Simulation summary

Crystal	Symmetry	Functional	Result
TaNi2Pt	I-4m2	r2SCAN meta-GGA	Ta 5d orbital occupancy per atom 4.0; band center ε_5d − E_F of occupied Ta states -3.51 eV; Ni 3d orbital occupancy per atom 8.8; band center ε_3d − E_F of occupied Ni states -1.97 eV; Pt 5d orbital occupancy per atom 8.9; band center ε_5d − E_F of occupied Pt states -4.46 eV
C24H36N2O6S2	#2	r²SCAN+rVV10	N 2p orbital occupancy per atom 3.8; DOS-weighted average of E − E_VBM over occupied N 2p states -7.69 eV; S 3p orbital occupancy per atom 1.4; DOS-weighted average of E − E_VBM over occupied S 3p states -6.81 eV
Ni2AuGa	P4/mmm	r2SCAN meta-GGA	Ni 3d orbital occupancy per atom 8.9; band center ε_3d − E_F of occupied Ni states -1.40 eV; Au 5d orbital occupancy per atom 9.6; band center ε_5d − E_F of occupied Au states -5.38 eV; Ga 4s orbital occupancy per atom 1.4; band center ε_4s − E_F of occupied Ga states -7.00 eV
Zr2V2Rh	I4/mmm	r2SCAN meta-GGA	Zr 4d orbital occupancy per atom 3.1; band center ε_4d − E_F of occupied Zr states -2.27 eV; V 3d orbital occupancy per atom 3.9; band center ε_3d − E_F of occupied V states -1.52 eV; Rh 4d orbital occupancy per atom 8.3; band center ε_4d − E_F of occupied Rh states -3.17 eV
Na3Ce2PuTe6	#12	r²SCAN+rVV10	Ce 5d orbital occupancy per atom 1.8; Ce 4f orbital occupancy per atom 1.2; DOS-weighted average of E − E_VBM over occupied Ce 4f states -0.22 eV; Pu 6d orbital occupancy per atom 2.1; Pu 5f orbital occupancy per atom 5.3; DOS-weighted average of E − E_VBM over occupied Pu 5f states -1.08 eV
Hf2V3Rh	#166	r2SCAN meta-GGA	Hf 5d orbital occupancy per atom 3.1; band center ε_5d − E_F of occupied Hf states -1.68 eV; V 3d orbital occupancy per atom 3.9; band center ε_3d − E_F of occupied V states -1.40 eV; Rh 4d orbital occupancy per atom 8.2; band center ε_4d − E_F of occupied Rh states -3.58 eV
Sr6RhGa	#38	r2SCAN meta-GGA	Rh 4d orbital occupancy per atom 8.8; band center ε_4d − E_F of occupied Rh states -2.17 eV; Ga 4s orbital occupancy per atom 1.6; band center ε_4s − E_F of occupied Ga states -6.15 eV; Ga 4p orbital occupancy per atom 2.8; band center ε_4p − E_F of occupied Ga states -2.02 eV
Tl2MnGeTe4	I-42m	r²SCAN+rVV10	Tl 6s orbital occupancy per atom 1.9; DOS-weighted average of E − E_VBM over occupied Tl 6s states -4.89 eV; Tl 6p orbital occupancy per atom 1.2; Mn 3d orbital occupancy per atom 5.4; DOS-weighted average of E − E_VBM over occupied Mn 3d states -3.15 eV; Ge 4s orbital occupancy per atom 1.4
Ba2Au2AsP	P-6m2	r²SCAN+rVV10	Ba 5p orbital occupancy per atom 6.0; band center ε_5p − E_F of occupied Ba states -13.98 eV; Au 5d orbital occupancy per atom 9.7; band center ε_5d − E_F of occupied Au states -5.19 eV; As 4s orbital occupancy per atom 1.8; band center ε_4s − E_F of occupied As states -11.18 eV
Mg2Ag6In	#136	r2SCAN meta-GGA	Ag 4d orbital occupancy per atom 9.9; band center ε_4d − E_F of occupied Ag states -5.17 eV; In 5s orbital occupancy per atom 1.5; band center ε_5s − E_F of occupied In states -6.02 eV; In 5p orbital occupancy per atom 3.1; band center ε_5p − E_F of occupied In states -3.17 eV
Tl2ZrI2Br4	#12	r²SCAN+rVV10	Tl 6s orbital occupancy per atom 2.0; DOS-weighted average of E − E_VBM over occupied Tl 6s states -3.69 eV; Tl 6p orbital occupancy per atom 0.8; Zr 4d orbital occupancy per atom 2.5; I 5p orbital occupancy per atom 5.2; DOS-weighted average of E − E_VBM over occupied I 5p states -1.13 eV
MgIn4Sn	#187	r2SCAN meta-GGA	Sn 5p orbital occupancy per atom 2.3; band center ε_5p − E_F of occupied Sn states -3.22 eV
Co4Zn9	#217	r2SCAN meta-GGA	Co 3d orbital occupancy per atom 8.0; band center ε_3d − E_F of occupied Co states -2.39 eV; Zn 3d orbital occupancy per atom 10; band center ε_3d − E_F of occupied Zn states -7.59 eV
Ba4Se2IBr	#10	r²SCAN+rVV10	Br 4p orbital occupancy per atom 5.8; band center ε_4p − E_F of occupied Br states -6.19 eV
CsZnInAs2	#12	r²SCAN+rVV10	In 5p orbital occupancy per atom 1.8; As 4s orbital occupancy per atom 1.7; DOS-weighted average of E − E_VBM over occupied As 4s states -10.35 eV; As 4p orbital occupancy per atom 4.2; DOS-weighted average of E − E_VBM over occupied As 4p states -2.30 eV
Cs2Er2US6	#12	r²SCAN+rVV10	Cs 5p orbital occupancy per atom 6.0; DOS-weighted average of E − E_VBM over occupied Cs 5p states -8.96 eV; Er 5d orbital occupancy per atom 1.8; U 6d orbital occupancy per atom 2.3; U 5f orbital occupancy per atom 2.8; DOS-weighted average of E − E_VBM over occupied U 5f states -0.70 eV
TiFeRh4Zn2	#123	r2SCAN meta-GGA	Zn 3d orbital occupancy per atom 10; band center ε_3d − E_F of occupied Zn states -6.94 eV
Sr2RhCu3Sb4	#115	r2SCAN meta-GGA	Rh 4d orbital occupancy per atom 8.6; band center ε_4d − E_F of occupied Rh states -2.17 eV; Cu 3d orbital occupancy per atom 9.8; band center ε_3d − E_F of occupied Cu states -3.37 eV; Sb 5s orbital occupancy per atom 1.7; band center ε_5s − E_F of occupied Sb states -9.77 eV
Sc2ZrNiAu2Al3	#38	r2SCAN meta-GGA	Au 5d orbital occupancy per atom 9.5; band center ε_5d − E_F of occupied Au states -5.61 eV; Al 3p orbital occupancy per atom 2.6; band center ε_3p − E_F of occupied Al states -3.03 eV
La2GaGe	P21/m	r2SCAN meta-GGA	Ga 4p orbital occupancy per atom 2.1; band center ε_4p − E_F of occupied Ga states -1.75 eV; Ge 4s orbital occupancy per atom 1.3; band center ε_4s − E_F of occupied Ge states -8.21 eV; Ge 4p orbital occupancy per atom 2.9; band center ε_4p − E_F of occupied Ge states -2.09 eV
FeNi2	C2/m	r2SCAN meta-GGA	Fe 3d orbital occupancy per atom 6.7; band center ε_3d − E_F of occupied Fe states -3.28 eV; Ni 3d orbital occupancy per atom 8.8; band center ε_3d − E_F of occupied Ni states -2.38 eV
Nb5GaB2	I4/mcm	r2SCAN meta-GGA	B 2p orbital occupancy per atom 2.5; band center ε_2p − E_F of occupied B states -3.08 eV
Sb8Se9S3	#2	r²SCAN+rVV10	Sb 5s orbital occupancy per atom 1.9; DOS-weighted average of E − E_VBM over occupied Sb 5s states -8.28 eV; Sb 5p orbital occupancy per atom 2.5; Se 4p orbital occupancy per atom 4.5; DOS-weighted average of E − E_VBM over occupied Se 4p states -2.47 eV; S 3p orbital occupancy per atom 4.6
Sc2PtZn	#123	r2SCAN meta-GGA	Sc 3d orbital occupancy per atom 2.0; band center ε_3d − E_F of occupied Sc states -2.20 eV; Pt 5d orbital occupancy per atom 9.0; band center ε_5d − E_F of occupied Pt states -3.74 eV; Zn 3d orbital occupancy per atom 9.9; band center ε_3d − E_F of occupied Zn states -7.38 eV
C9H3Cl2NO2S	#15	r²SCAN+rVV10	C 2p orbital occupancy per atom 2.4; DOS-weighted average of E − E_VBM over occupied C 2p states -5.55 eV; H 1s orbital occupancy per atom 0.6; DOS-weighted average of E − E_VBM over occupied H 1s states -6.76 eV; O 2p orbital occupancy per atom 4.0; DOS-weighted average of E − E_VBM over occupied O 2p states -5.88 eV
TaNbIn	I4mm	r2SCAN meta-GGA	In 5p orbital occupancy per atom 2.3; band center ε_5p − E_F of occupied In states -2.68 eV
VWRhPt	Pmmm	r2SCAN meta-GGA	Pt 5d orbital occupancy per atom 8.7; band center ε_5d − E_F of occupied Pt states -4.56 eV
RbTiNbO5	Pnma	r2SCAN meta-GGA	Rb 4p orbital occupancy per atom 6.0; DOS-weighted average of E − E_VBM over occupied Rb 4p states -8.66 eV; Ti 3d orbital occupancy per atom 2.0; DOS-weighted average of E − E_VBM over occupied Ti 3d states -2.70 eV; Nb 4d orbital occupancy per atom 2.5; DOS-weighted average of E − E_VBM over occupied Nb 4d states -3.25 eV
C18H30CdN4O6S2	#2	r²SCAN+rVV10	N 2p orbital occupancy per atom 3.8; DOS-weighted average of E − E_VBM over occupied N 2p states -4.71 eV; H 1s orbital occupancy per atom 0.7; DOS-weighted average of E − E_VBM over occupied H 1s states -5.56 eV; Cd 4d orbital occupancy per atom 10; DOS-weighted average of E − E_VBM over occupied Cd 4d states -6.42 eV
Ca3Ir4Al7	C2/m	r2SCAN meta-GGA	Ir 5d orbital occupancy per atom 8.4; band center ε_5d − E_F of occupied Ir states -2.75 eV; Al 3p orbital occupancy per atom 2.2; band center ε_3p − E_F of occupied Al states -3.40 eV
Li4Mg2HgGa	#115	r2SCAN meta-GGA	Hg 5d orbital occupancy per atom 9.9; band center ε_5d − E_F of occupied Hg states -7.66 eV; Ga 4s orbital occupancy per atom 1.6; band center ε_4s − E_F of occupied Ga states -5.91 eV; Ga 4p orbital occupancy per atom 3.6; band center ε_4p − E_F of occupied Ga states -1.70 eV
Fe3Ni3Rh2	#47	r2SCAN meta-GGA	Fe 3d orbital occupancy per atom 6.6; band center ε_3d − E_F of occupied Fe states -3.21 eV; Ni 3d orbital occupancy per atom 8.8; band center ε_3d − E_F of occupied Ni states -2.12 eV; Rh 4d orbital occupancy per atom 8.5; band center ε_4d − E_F of occupied Rh states -2.84 eV